DFT results

* Ru (10-11) TB containing 2 Si solutes: VASP (PBEsol) ideal work of adhesion 5.32 J/m², embrittlement energy 0.754 eV per solute, grain-boundary expansion eGB 0.902 Å